Calculated properties

r2SCAN run on orthorhombic AlCuF5 (space group Immm) finished: net magnetic moment = 0.14 μB/atom